Simulation summary

* adsorbate-free W(110), Cl atom (bonded to Al, and to W of the surface; one of 2 alike) of intact adsorbed AlCl3, adsorption density 0.88 nm⁻²: r2SCAN+rVV10 (remark: at best metastable, as a reacted form is lower) Cl–Al bond length 2.26 Å, bond length between adsorbate Cl and surface W 2.57 Å, z − z(top heavy atom of the adsorbate-free surface) 2.6 Å